{"compound": "PtGe2O6", "space_group": "P42/mnm", "method": "r2SCAN+rVV10", "magnetization M [μB per atom]": 0.00}
{"compound": "half-Heusler SnPtMg", "method": "DFT (r2SCAN)", "ρ_calc [g/cm3]": 8.99, "E_coh [eV per atom]": 4.28, "electronic density of states at the Fermi level N(EF) [per eV per atom]": 0.41}